First-principles data

Formula & System & Method & Remark & Stable charge state across the GaAs band gap [e] \\
\hline
an O vacancy near the interface of HfO2 on Ga-terminated GaAs(001) & 2.3 Å into the amorphous HfO2 from interface 2, the lower cation-terminated (001) face of GaAs against HfO2, at a site bonded to 3 Hf & HSE & one site in one model; shallow levels aren't counted; the defect moves or rebonds away from this site; a lower structure may be missing & 2 \\
As dangling bond (backed by two Ga and one Al) with added NH2 near the interface of Al2O3 on As-terminated GaAs(001) & in the GaAs layer, 1.0 Å from its lower arsenic-terminated (001) boundary with Al$_{2}$O$_{3}$ (interface 2) & HISS & one site in one model; shallow levels aren't counted; a lower structure may be missing; the passivant also bonds to other atoms & 0.00 \\